Simulation summary

Task: estimate the PBE result for NbMn2Al (Fm-3m) (+1% (001) biaxial strain).
Answer: volume 13.6 Å³ per atom

Q: What does WC give for LaYRh6Al4 (P6/mmm) (using the LaYRh6Sn4 cell parameters) (remark: doubtful)?
A: The density of states within about 0.4 eV of the Fermi level is 0.713 states/eV per atom.

Task: estimate the AM05 result for Hf2ZrTiO8 (Pmm2) (remark: doubtful: it includes the strain energy of another functional's geometry).
Answer: formation energy -3.46 eV per atom

Q: What does RPBE give for IrRh (P4/mmm)?
A: The density of states within about 0.4 eV of the Fermi level is 1.254 states/eV per atom and the energy relative to the Pmmm order is 0.446 meV/atom.

Task: estimate the PBEsol result for ordered Al0.75Ga0.25P (Cm) (+2.4% [010] uniaxial strain) (remark: without LO-TO splitting).
Answer: highest zone-center phonon frequency 428 cm⁻¹

Q: What does PBEsol give for ordered Mg0.5Zn0.5Se (R3m) (+1% [11-20] uniaxial strain)?
A: The theoretical band gap is 1.52 eV.

Q: What does PBEsol give for FeCoGa2 (P4/mmm) (-1.2% uniaxial strain along [110])?
A: The density of states within about 0.2 eV of the Fermi level is 0.736 states/eV per atom, the mean Fermi velocity is 2.683 10⁵ m/s, the spin polarisation near the Fermi level is -50.92 %, the largest spin moment on one atom is 0.492 μB, the energy relative to the unstrained cell is 1.536 meV/atom and the uniaxial stress, positive in tension is -3.324 GPa.

Task: estimate the PBEsol result for TiNbCu2 (Pmm2) (at 2 GPa).
Answer: density of states within about 0.2 eV of the Fermi level 0.718 states/eV per atom and mean Fermi velocity 3.813 10⁵ m/s